DFT results

Formula & Symmetry & Theory & DOS within ~0.2 eV of E$_F$ [states/eV per atom] \\
\hline
Mg4PtCu & I422 & HSE06 hybrid DFT & 0.387 \\